Computed values

LaN in I4mm, temperature: 300 / r2SCAN / c-axis phonon thermal conductivity κph at room temperature (Boltzmann transport equation, r²SCAN meta-GGA) 6.00 W m-1 K-1